Computed values

crystal	symmetry	system	functional	result
Cu2CdSnO4	P312	-	PBEsol	cell length a 5.750 Å; lattice parameter c 11.59 Å
Sn2GeSi3P6	-	sheet	PBEsol	cell length a 3.633 Å; unit-cell parameter b 10.95 Å; mean NN distance 2.330 Å; z_max − z_min of the atomic positions 5.028 Å; average distance between Ge and its 4 nearest neighbours 2.374 Å; average distance between Sn and its 4 nearest neighbours 2.529 Å
GeBi2Sb2Te7	P3m1	-	rev-vdW-DF2	cell length a 4.350 Å; lattice parameter c 23.66 Å
PtZnO2	P4/nmm	-	rev-vdW-DF2	cell length a 4.001 Å; lattice parameter c 6.184 Å; crystallographic density Dx 9.810 g/cm³; mean NN distance 2.061 Å; average layer-to-layer distance 6.184 Å